We ran r2SCAN on substitutional As on the O site (AsO) in m-hafnium oxide (on the O site with 3 Hf neighbours at a mean 2.08 Å, net spin 0 μB at charge +5 and 1 μB at charge +4, in a metastable form at charge +4) (remark: it has rearranged away from the named sites; one charge is never the lowest (negative U)) and found that its generalised configuration coordinate offset ΔQ between the +5 and +4 charge states is 6.44 amu^½ Å and its ΔR$_{max}$ between charge states +5 and +4 is 0.49 Å.